formula  symmetry  system  experiment  functional  remark  result
FeHf5Zn4  No. 123  -  -  DFT (PBEsol)  -  lowest optical phonon frequency at Γ (imaginary shown as negative) 39.54 cm⁻¹
Hg6S3Se2Te  -  nanosheet, +2.4% in-plane biaxial strain  -  SCAN  doubtful  electron affinity (EA) 5.1 eV
C4H16Cl4FeN2  No. 14  at 0.5 GPa  -  r²SCAN+D3(BJ)  -  unit-cell edge length a 7.631 Å; cell length b 10.96 Å; lattice constant c 15.23 Å; ρ_calc 1.668 g/cm^3; average nearest-neighbor distance ⟨d_NN⟩ 1.283 Å; minimum first-shell distance around Fe 2.271 Å
Sr3Al2Cd4  C2/m  -  -  DFT-LDA  -  ΔE_f -0.3 eV per atom
As2MoTi  No. 26  -1% strain applied along the [001] axis  -  DFT (r2SCAN)  -  longest Ti–X distance (X = first-shell neighbor) 2.953 Å; ⟨ε_⊥⟩ 0.312 %
A15 V3Pd  Pm-3n  +1.12% shear strain between [001] and [110]  -  MEAM (force field)  -  energy difference ΔE with respect to the unstrained lattice 0.361 meV per atom; shear stress 0.719 GPa
AgGaSe2  No. 39  -  AgGaSe2 (chalcopyrite, I-42d): density = 5.7 g/cm³ (298 K)  DFT (r2SCAN)  -  ρ_calc 5.547 g/cm^3; average nearest-neighbor distance ⟨d_NN⟩ 2.441 Å; unit-cell edge length a 8.450 Å; cell length b 8.310 Å; lattice constant c 11.44 Å
La3Mg2Sn  No. 65  +1.2% strain applied along the [010] axis  -  BEEF-vdW  -  atomic volume 31 Å3/atom
F4Sn  No. 15  at 1 GPa  -  r²SCAN+D3(BJ)  -  lowest optical phonon frequency at Γ (imaginary shown as negative) 123.0 cm⁻¹
P3S2Te2  No. 12  -  -  DFT (PBEsol)  -  atomic volume 22 Å3/atom
W3Si5C8  P3m1  -  -  PET-OMAD-S (machine-learned potential)  -  ΔE_f 0.2 eV per atom
CaO5Pb2  No. 15  -  -  hybrid DFT (HSE06)  -  average distance from the Pb site to the atoms in its nearest-neighbour shell 2.112 Å
ScLuO3  R-3c  -  -  DFT (r2SCAN)  -  atomic volume 13 Å3/atom
ordered Ga0.5Al0.5As0.75Sb0.25  No. 156  -  -  hybrid DFT (HSE06)  -  calculated min. direct gap 0.615 eV; directionally averaged hole effective mass (harmonic mean) 0.193 mₑ; polycrystalline shear modulus in the Voigt-Reuss-Hill approximation 41.36 GPa; E_Hill 103.1 GPa; C11 128.4 GPa; C12 43.34 GPa
O6PbSb2  No. 162  at 7.5 GPa  -  DFT (PBEsol)  -  electron effective mass m* 0.45 mₑ
ordered Cs0.5Rb1.5CuSn  No. 6  +1% equibiaxial strain in (010)  -  N12  -  DOS near E_F (about ±0.2 eV) 0.725 states/eV per atom
Al2Pt2Zn  No. 164  at 8 GPa  -  DFT (PBEsol)  -  C33 312.1 GPa; C44 73.28 GPa; isotropic Poisson ratio (VRH) 0.354; v_L (polycrystal) 5.032 km s⁻¹; polycrystalline shear wave velocity 2.395 km s⁻¹; θ_D from elastic constants 324.2 K
LuAlB2O6  R-3  -  -  DFT (PBEsol)  -  unit-cell edge length a 4.681 Å; lattice constant c 14.99 Å; ρ_calc 5.594 g/cm^3; average nearest-neighbor distance ⟨d_NN⟩ 1.522 Å
Cd2Hf3O8  No. 12  -  -  DFT (r2SCAN)  -  atomic volume 14 Å3/atom
Fe2Sb3  No. 167  +1.5% biaxial (0001) strain at constant perpendicular cell length  -  DFT (PBEsol)  -  average nearest-neighbor distance ⟨d_NN⟩ 2.526 Å; minimum first-shell distance around Fe 2.526 Å; longest Fe–X distance (X = first-shell neighbor) 2.578 Å
AuHf2SbTi4  No. 6  -  -  DFT (PBEsol)  -  atomic volume 18 Å3/atom
C10H24Cu2N4O8  No. 2  -  -  r²SCAN+D3(BJ)  not the ground state; doubtful: two programs disagree under rVV10  electron effective mass m* 5.31 mₑ
CrCuTa2  No. 123  -  -  DFT (r2SCAN)  -  atomic volume 15 Å3/atom
AsIn6N4P  No. 156  +2% equibiaxial strain in (0001)  -  mBEEF  -  average in-plane normal stress (+ tensile, − compressive) 3.127 GPa
Bi4SiTe7  No. 164  at 8 GPa  -  SCAN  -  calculated energy gap 0.0 eV
AgInMnTe2  I-4m2  -  -  hybrid DFT (HSE06)  -  calculated energy gap 0.8 eV
AuLi3S2  No. 155  -  -  DFT (PBEsol)  -  ρ_calc 3.598 g/cm^3; average nearest-neighbor distance ⟨d_NN⟩ 2.305 Å; unit-cell edge length a 7.006 Å
B2 IrAl  Pm-3m  +2% uniaxial strain along [110]  -  MS1  -  DOS near E_F (about ±0.2 eV) 0.339 states/eV per atom; average v_F 3.854 10⁵ m/s; energy difference ΔE with respect to the unstrained lattice 5.893 meV per atom; uniaxial stress σ (positive in tension) 6.833 GPa
Cu4Sb2Sc  No. 136  -  -  PET-OMat-S (machine-learned potential)  -  bulk modulus B_0 92 GPa
Fe2Ga  No. 164  -  -  DFT (PBEsol)  -  net magnetic moment μ 1.5 μB/atom
C3Cr2Ta4  No. 156  -  -  hybrid DFT (HSE06)  -  atomic volume 12 Å3/atom
Al2C2Cr3Nb  No. 156  -  -  DFT (PBEsol)  -  DOS near E_F (about ±0.2 eV) 0.718 states/eV per atom; polycrystalline shear modulus in the Voigt-Reuss-Hill approximation 134.7 GPa; E_Hill 327.8 GPa; C11 363.4 GPa; C12 90.99 GPa; C13 120.0 GPa